Calculated properties

compound; case; functional; remark; transition level above valence band of amorphous HfO2 (+1/0) [eV]; transition level above valence band of amorphous HfO2 (0/-1) [eV]
V_O–F complex near the a-HfO2/a-SiO2 interface; 5.5 Å into the amorphous SiO2 from interface 1; HISS; "one site in one model; a metastable level in HSE06; the same calculation in HSE06 missed its lab check"; 5.19; 4.37